Computed values

Calculations on *NH2 + *O → *NH + *OH on Rh(100) with RPBE//rev-vdW-DF2 (remark: the barrier may be too low, as DFT didn't follow the whole path) yield an activation barrier from the separately adsorbed reactants of 0.54 eV.